| crystal | symmetry | case | method | computed Eg [eV] |
|---|---|---|---|---|
| Ta2NbCN2 | Amm2 | (010) surface, 18.5 Å film | DFT-PBEsol | 0.00 |